Computed values

crystal & space group & case & theory & remark & result \\
\hline
ZnMg$_{5}$S$_{6}$ & Cmmm, no. 65 & neutral Mg vacancy (VMg) (site 3 of 3), 24-atom simulation cell & rSCAN & doubtful: the moment doesn't fit the electron count, so bands are partly filled on this k-mesh & net μ$_{spin}$ per cell 1.407 μ_B; max. atomic spin moment m$_{s}$ 0.129 μ_B \\
VMoTe$_{4}$ & P-6m2, no. 187 & neutral Mo vacancy (Vac$_{\mathrm{Mo}}$), 24-atom simulation cell & DFT-LDA & - & density of states N(E) averaged over approximately E$_{F}$ ± 0.4 eV 0.685 states/eV per atom; spin polarisation near the Fermi level -6.73 %; net μ$_{spin}$ per cell 3.039 μ_B; max. atomic spin moment m$_{s}$ 0.798 μ_B \\
AsSbSTe$_{2}$ & R3m, no. 160 & freestanding sheet, 3-layer-thick film & DFT-LDA & doubtful & E$_{vac}$ − E$_{CBM}$ 4.43 eV \\
In2GaAlAs4 & Cm & (010) surface, 4.2 Å film & LAK & doubtful: it includes the strain energy of another functional's geometry & surface energy 0.52 J m⁻² \\